Ca3Ag2Ge in P4/mmm, no. 123 by rMS-RPBEl -> density of states within about 0.2 eV of the Fermi level 0.491 states/eV per atom
CoPtGe2Si2 in R-3m, no. 166, using the CoNiGe2Si2 cell parameters by HSE06 -> density of states within about 0.2 eV of the Fermi level 0.139 states/eV per atom
PtIn2 in Fm-3m, no. 225, +0.75% [110] uniaxial strain by SCAN+rVV10 -> density of states within about 0.2 eV of the Fermi level 0.357 states/eV per atom, mean Fermi velocity 11.83 10⁵ m/s, energy relative to the unstrained cell 0.272 meV/atom, uniaxial stress, positive in tension 0.965 GPa
WAg2Cu in P4/mmm, no. 123 by mBEEF (remark: doubtful) -> density of states within about 0.2 eV of the Fermi level 0.560 states/eV per atom, mean Fermi velocity 4.601 10⁵ m/s
Ti4RhCu in P4/mmm, no. 123 by LDA -> density of states within about 0.2 eV of the Fermi level 0.612 states/eV per atom
TiPtGe in P-62m by LDA -> density of states within about 0.2 eV of the Fermi level 0.581 states/eV per atom
CsCl-type PdIn by TM -> density of states within about 0.2 eV of the Fermi level 0.325 states/eV per atom, mean Fermi velocity 10.56 10⁵ m/s
PtNiCu2 in I-4m2 by PBEsol -> density of states within about 0.2 eV of the Fermi level 1.145 states/eV per atom, shear modulus (Hill average) 69.70 GPa, Young's modulus (Hill average) 188.6 GPa, Drude plasma energy (mean over directions) 3.874 eV, Drude plasma energy (in the basal plane) 4.076 eV, Drude plasma energy (along c) 3.435 eV
TiSSe in P3m1 by rVV10 -> density of states within about 0.2 eV of the Fermi level 0.286 states/eV per atom
TiNbIn in I4mm, on the lattice of HfNbIn by HSE06 -> density of states within about 0.2 eV of the Fermi level 0.900 states/eV per atom, mean Fermi velocity 3.048 10⁵ m/s
NbMo2Si6 in C222, no. 21, biaxially strained by -1% in the (001) plane by HSE06 -> density of states within about 0.2 eV of the Fermi level 0.223 states/eV per atom, energy relative to the unstrained cell 4.190 meV/atom, mean in-plane stress, positive in tension -4.964 GPa
LaTaSi3 in P6_3/mmc, no. 194 by r²SCAN -> density of states within about 0.2 eV of the Fermi level 0.422 states/eV per atom